Within r2SCAN+rVV10, the (061) face of In5Sb3SnTe (space group C2221) is found to have a γ_surf of 0.57 J/m2.